zincblende GaAs (F-43m), Se–H complex (Se(As)–H(i)), q = 0, C3v | HSE06 at r2SCAN's lattice | bond length H-Ga (at the defect, 64-site cell, one k-point): 1.618 Å